Calculated properties

With r2SCAN+U, we obtain for Mn2O3 (Pbca) an electron mass (along b) of 1.7 m_e, an electron mass (along c) of 2.0 m_e and an electron mass (along a) of 2.5 m_e.